Simulation summary

We ran r²SCAN (on a learned potential's structures, which DFT didn't relax again where its forces were small, with any size correction from that potential's own relaxations) on ZnNiO3 (space group R-3) (ion: Zn, by: vacancy, directions: 1) and found that its migration barrier for vacancy-mediated Zn diffusion is 1.23 eV.